Calculated properties

Crystal, Space group, Theory, Magnetic moment [μB per atom]
ScMgAl2, P4/mmm, r2SCAN+rVV10, 0.00
molybdenite (MoS2), "P63/mmc, #194", rev-vdW-DF2, 0.00